HSE06+D3 gives wurtzite AlSb in P63mc a computed direct band gap of 1.71 eV, a computed SOC-corrected band gap of 1.40 eV, a mass per unit volume of 4.39 g/cm^3 and an energy above the lowest-energy combination of other phases of 9 meV/atom. As measured, AlSb (F-43m) has a smallest direct gap of 2.2 eV (Gamma-point gap) and a density of 4.26 g/cm³ (300 K). As measured, AlSb (zincblende, F-43m) has a band gap of 1.58 eV (300 K).

the study of a defect (r2SCAN, against HSE06's band edges) predicts that Ni at an interstitial site (Niᵢ) in Al₂GeN₄Zn in No. 121 has a defect formation energy at mid-gap under the most favorable growth conditions of 5.42 eV and an interstitial formation energy at mid-gap (elemental reference) of 4.32 eV.

the study of a defect in HSE06 (with r2SCAN+rVV10's lattice and size correction) gives V on Ge's site in Ge3F8 in P21/c a donor level below the CBM (HSE06) of 5.34 eV, a HSE06 acceptor ionisation energy of the defect, measured from the top of the valence band of 2.19 eV and a HSE06-calculated depth ΔE of the deepest defect level from the closer of Ec and Ev of 2.19 eV.

DFT-HSE06 gives BaO₉Sn₃Sr₂ in No. 5 a total magnetic moment per atom of 0.00 μB per atom.

r2SCAN+rVV10 predicts that the (101̄0) surface plane of AlF₆LiSr (LiSAF) has a semilocal EA of 1.07 eV and an IE (semilocal DFT) of 9.39 eV.

DFT-r2SCAN gives CaNi₅(303̄1) in No. 191 (non-spin-polarized) a work function φ of 3.93 eV.

DFT-r2SCAN gives Be₃Cd₄MoP₁₆Sn₈ in No. 82 a total magnetic moment per atom of 0.00 μB per atom.

r2SCAN+rVV10 predicts that I₃La₃Pt(321) in No. 214 has a surface energy σ of 0.59 J m-2.

DFT-r2SCAN gives tetragonal NaTaO3 in P4/mbm a mass per unit volume of 7.05 g/cm^3, an energy above the lowest-energy combination of other phases of 8 meV/atom and an E_coh per atom of 6.40 eV/atom. In the lab, NaTaO3 (perovskite type, Pnma) shows a density of 7.119 g/cm³ (X-ray cell volume).

DFT-r2SCAN predicts that interstitial He in Rh10GeAs4 in R-3m has an Eb of one added He atom of -1.79 eV, a relaxation volume of one He interstitial of 3.4 Å^3 and a difference in total cell magnetic moment (with minus without one interstitial He atom) of 0.00 μB.

r2SCAN+rVV10 gives AgCrP₂S₆ in No. 15 an interlayer sliding barrier of 1.63 meV/Å^2 and a barrier height for layer gliding (at the higher-barrier gap where there are two) of 1.63 meV/Å^2.

DFT-r2SCAN predicts that MgRu₂Sc₃ in No. 123 has an elongation of the Wulff shape of 1, a flatness of the Wulff polyhedron of 1.8, a fraction of the Wulff shape covered by the predominant {hkl} family of 45 %, an area-averaged γ of the equilibrium crystal shape (ECS) of 1.293 J m-2, a formation energy of a 5-nanometer particle of -0.278 eV/atom and an equilibrium morphology sphericity of 0.86.